{"formula": "aqueous conversion of [Ce(SO4)2(H2O)6]⁻ (capped square antiprismatic, doublet, ligand bound by 3 sulfuryl O) to [Ce(SO4)2(H2O)7]⁻ (tricapped trigonal prismatic, doublet, ligand bound by 2 sulfuryl O)", "case": "balanced by liquid water; ligand, in any protonation state: sulfate", "xc": "ωB97M-V/SMD//B3LYP-D4 with 12 explicit outer waters and a learned potential's vibrations", "remark": "not checked against measurements; unsure by about 10 kJ/mol", "standard free energy change ΔG° at 25 °C [kJ/mol]": 0.0}